Computed values

Cd2I3 in P-3m1 by r2SCAN+rVV10 → volume 36.3 Å³ per atom
Zn3Be12Cu8Zr2Sc4 in I4/mmm by r²SCAN → volume 12.5 Å³ per atom
Ti11Si6Te2 in Cmce by r²SCAN → volume 16.3 Å³ per atom
Cd2Ni5GeB2 in P4/mbm by r²SCAN → volume 11.5 Å³ per atom